NiGeO3 [R-3]
functional: r²SCAN+U+rVV10 (on a learned potential's structures, which DFT didn't relax again where its forces were small, with any size correction from that potential's own relaxations)
activation energy for oxygen migration by the vacancy mechanism along the most favourable path: 1.13 eV

hexagonal perovskite Ba5Ta4O15
functional: r²SCAN (on a learned potential's structures, which DFT didn't relax again where its forces were small, with any size correction from that potential's own relaxations)
activation energy for oxygen migration by the vacancy mechanism along the most favourable path: 1.33 eV